First-principles data

When a C atom (in C12H10Co2O6; bonded to O and Co; one of 3 alike) of reacted dicobalt hexacarbonyl tert-butylacetylene (rearranged) on clean AlN(101̄0) (surface coverage 0.59 nm⁻²) is calculated with r²SCAN+rVV10 (remark: other products may be lower), the bond length C-O is 1.14 Å, the bond length C-Co is 1.78 Å and the height above the adsorbate-free surface's top heavy atom is 2.4 Å.
When a C atom (in C11H10Co2O5; bonded to O and Co, and to Ir of the surface; one of 2 alike) of the adsorbed product of the step CCTBA → CO* + C11H10Co2O5* (CCTBA dissociates at its Co-C bond) on bare (111)-oriented iridium surface (surface coverage 0.98 nm⁻²) is calculated with r²SCAN+rVV10 (remark: the product may have lower forms), the bond length C-O is 1.17 Å, the bond length C-Co is 1.95 Å, the bond length C-Ir (to the surface) is 1.97 Å and the height above the adsorbate-free surface's top heavy atom is 2.2 Å.
When a Cl–C defect pair (Cl_{O}–C_{Al}) in alpha-alumina (defect charge +1, C1 point symmetry) is calculated with HSE06 at r²SCAN's lattice, the bond length C-O (the shortest at the defect) is 1.351 Å.
When a Sr–C defect pair (Sr_{Hf}–C_{O}) in o-hafnium oxide (Pca2₁) (q = -1, 3-coordinate O site, point group C1) is calculated with HSE06 at r²SCAN's lattice, the bond length C-O (at the defect) is 1.451 Å.
We ran r²SCAN+rVV10 on a C atom (bonded to O and 2 C, and to Si of the surface) of intact adsorbed acetylacetone (enol) on unpassivated Si(111) surface in the 2×2 adatom–rest-atom structure (surface coverage 0.65 nm⁻²) (remark: the real surface's full reconstruction is left out; at best metastable, as a reacted form is lower) and found that its bond length C-O is 1.42 Å, its shortest bond length C-C is 1.50 Å, its longest bond length C-C is 1.53 Å, its bond length C-Si (to the surface) is 2.02 Å and its height above the adsorbate-free surface's top heavy atom is 1.0 Å.
We ran r²SCAN+rVV10 on a C atom (bonded to O and 2 C) of intact adsorbed acetylacetone (enol) on hydroxylated w-ZnO(0001) with a bridging OH coverage of 5.6 nm⁻² (surface coverage 0.92 nm⁻²) (remark: the slab has an unscreened polarization field; at best metastable, as a reacted form is lower; a bond of the surface opens) and found that its bond length C-O is 1.28 Å, its shortest bond length C-C is 1.42 Å, its longest bond length C-C is 1.50 Å and its height above the adsorbate-free surface's top heavy atom is 1.2 Å.
We ran HSE06 at r²SCAN's lattice on a C–Be defect pair (C_{O}–Be_{Ga}) in beta-gallium oxide (C2/m) (charge +1, at a 4-fold site of Ga, 4-fold site of Ga and a 3-fold site of O, C1 symmetry) and found that its bond length C-O (at the defect) is 1.265 Å and its mean distance from Be to 2 O neighbours (for the defect's Be) is 1.530 Å.
We ran r²SCAN+rVV10 on a C atom (in C5O5W; bonded to O and W; one of 2 alike) of reacted W(CO)6 (split into C5O5W (on Pd) and CO (on Pd)) on bare (111)-oriented palladium surface (surface coverage 0.95 nm⁻²) (remark: other products may be lower) and found that its bond length C-O is 1.15 Å, its bond length C-W is 2.05 Å and its height above the adsorbate-free surface's top heavy atom is 2.5 Å.